With PET-OMat-S (machine-learned potential), we obtain for In6TeS12 (R-3, no. 148) (remark: doubtful: it relaxed to a cell whose proportions differ from the given one's by over 8%) a volume of 25.7 A^3/atom.
Calculations on GaLu3O6 (Cmc2_1, no. 36) (P = 12 GPa) with HSE06+BSE yield a n(589 nm) with excitonic effects of 2.064.
Calculations on cinnabar (mercuric sulfide) (P3_221, no. 154) with HSE06 yield a theoretical Eg^dir of 2.215 eV. In the lab, it shows a band gap of 2.0 eV (hexagonal, 300 K).
With PET-OMAD-S (machine-learned potential), we obtain for TiSiC2 (R3m, no. 160) a C44 of 35.55 GPa, a ν_VRH of 0.329, a speed of sound (longitudinal, polycrystalline) of 8.739 km/s, an isotropic aggregate VS of 4.417 km/s and a Debye characteristic temperature from elastic data of 650.5 K.